| formula | space group | method | V/N [A^3/atom] |
|---|---|---|---|
| Fe<sub>7</sub>Sn | I4/mmm | DFT (PBEsol) | 12.0 |
| LaIBr | P2<sub>1</sub>/m | rVV10 | 37.1 |